When the reaction O-H* + SiH2(NEt2)2 → O-SiH2(NEt2)* + HNEt2 (SiH2(NEt2)2 = bis(diethylamino)silane) at a full inhibitor layer of (dimethylamino)trimethylsilane (bound by SiMe3(NMe2) + H* → SiC3H9* + C2H7N; 0.7 per nm²) on methyl-terminated amorphous SiO2 with residual OH (2.8 Si-CH3 and 1.4 OH per nm²), a model of SiOCH (lateral cell area: 1.45 nm²) is calculated with r²SCAN+rVV10 (remark: not checked against measurements; a higher saddle may lie on the way; an unconfirmed saddle; one patch of a glass that a learned potential made; the slab may have a lower form), the apparent activation energy relative to the separated reactants is 0.29 eV, the activation barrier from the adsorbed state is 1.05 eV and the TS energy on the inhibited surface relative to that on the uninhibited surface, each at its best site is 0.88 eV.
When the reaction [C6H4N3]* + HfCp(NMe2)3 → NMe2* + [C6H4N3]Hf(C5H5)(NMe2)2* (HfCp(NMe2)3 = (cyclopentadienyl)tris(dimethylamido)hafnium) at a full inhibitor layer of benzotriazole (bound by benzotriazole → C6H4N3* + ½ H2; 4.7 per nm²) on pristine Cu(111) (lateral cell area: 1.48 nm²) is calculated with r²SCAN+rVV10 (remark: not checked against measurements; a structure isn't fully relaxed; a surface atom is drawn up, over an unknown barrier; from a constrained structure, not a true saddle), the apparent activation energy relative to the separated reactants is 6.12 eV and the activation barrier from the adsorbed state is 6.77 eV.
We ran HSE06-D3(BJ)//r²SCAN+rVV10 on the reaction Mo(NMe2)3* + H2 → MoH(NMe2)2* + HNMe2 on amorphous Al2O3 with 7.2 OH per nm², carrying the product of O-H* + Mo(NMe2)4 → O-Mo(NMe2)3* + HNMe2 (1.11 nm² cell) (remark: not checked against measurements; a spin crossing wasn't calculated; a structure isn't fully relaxed; one patch of a glass that a learned potential made; the path was followed in a higher electronic state; the precursor's own reaction is doubtful; the slab has a lower form) and found that its apparent activation energy relative to the separated reactants is 0.65 eV and its maximum barrier from a local minimum on the reaction path is 0.56 eV.
We ran rev-vdW-DF2//r²SCAN+rVV10 on the reaction Ru(tmm)(CO)3 → C7H5O3Ru* + H* (by C-H scission; Ru(tmm)(CO)3 = tricarbonyl(trimethylenemethane)ruthenium) at a full inhibitor layer of aniline (bound by aniline → C6H6N* + ½ H2; 2.0 per nm²) on pristine W(110) (lateral cell area: 1.48 nm²) (remark: not checked against measurements) and found that its apparent activation energy relative to the separated reactants is -0.93 eV, its activation barrier from the adsorbed state is 3.56 eV and its TS energy on the inhibited surface relative to that on the uninhibited surface, each at its best site is 4.07 eV.
When the reaction Si-N + NH3 → Si-NH2 + H-N of one molecule with one Si-N bond in a-Si3N4 (one representative bond, d(Si–N) = 1.74 Å, forming ∠Si–N–Si = 118° and 124°, attacked Si bound to 4 N, leaving N to 3 Si) is calculated with PBE0-D3(BJ) on r²SCAN+rVV10 geometries (remark: barely checked against measurements; a learned potential made the glass; other bonds change too; probably about 0.2 eV too low, to judge by coupled cluster on molecules; the highest of 2 saddles; the attacked bond doesn't fully break; a higher saddle may lie on the way), the E_TS (vs. free gas + empty glass) is 2.71 eV.
When the reaction Hf(MeCp)2Me(OMe) → Hf(MeCp)2(OMe)* + Me* (Hf(MeCp)2Me(OMe) = methoxo(methyl)bis(methylcyclopentadienyl)hafnium) at a full inhibitor layer of butylphosphonic acid (bound by BuPO3H2 → PC4H10O3* + ½ H2; 5.7 per nm²) on bare Ru(0001) (1.57 nm² cell) is calculated with optB88-vdW//r²SCAN+rVV10 (remark: not checked against measurements; a surface atom is drawn up, over an unknown barrier; the reference layer relaxed to a lower form; the top may be a constrained point on the way into the layer), the apparent activation energy relative to the separated reactants is 6.33 eV and the TS energy on the inhibited surface relative to that on the uninhibited surface, each at its best site is 7.64 eV.
When the reaction Ru(tmm)(CO)3 → Ru(tmm)(CO)2* + CO* (Ru(tmm)(CO)3 = tricarbonyl(trimethylenemethane)ruthenium) at a full inhibitor layer of pivalic acid (bound by tBuCOOH → C5H9O2* + ½ H2; 3.9 per nm²), less one molecule per cell, on bare TiN(100) (1.78 nm² cell) is calculated with r²SCAN+rVV10 (remark: not checked against measurements; from a constrained structure, not a true saddle), the apparent activation energy relative to the separated reactants is 1.81 eV, the activation barrier from the adsorbed state is 2.27 eV and the TS energy on the inhibited surface relative to that on the uninhibited surface, each at its best site is 2.58 eV.
When the reaction MoCl5 → MoCl4* + Cl* at a full inhibitor layer of ethanol (bound by EtOH + OH* → C2H5O* + H2O; 5.9 per nm²) on amorphous HfO2 with 6.7 OH per 100 Å² of surface (lateral cell area: 1.19 nm²) is calculated with r²SCAN+rVV10 (remark: not checked against measurements; from a constrained structure, not a true saddle; one patch of a glass that a learned potential made), the apparent activation energy relative to the separated reactants is 0.44 eV, the activation barrier from the adsorbed state is 1.13 eV and the TS energy on the inhibited surface relative to that on the uninhibited surface, each at its best site is 3.02 eV.
When the reaction Si-O + CH3OH → Si-OCH3 + H-O of one molecule with one Si-O bond in methyl-terminated OSG (SiCOH) with Me/Si ≈ 0.67 (Si27C18O45H54 cell) (a single typical 1.62 Å bond between the attacked Si (bound to 3 O, 1 C) and the leaving O (bound to 2 Si, bond angle 150°)) is calculated with PBE0-D3(BJ) on r²SCAN+rVV10 geometries (remark: barely checked against measurements; the glass is a bond-switching model; probably about 0.2 eV too low, to judge by coupled cluster on molecules), the E_TS (vs. free gas + empty glass) is 1.36 eV and the reaction barrier measured from the molecule's most stable state beside the bond is 1.73 eV.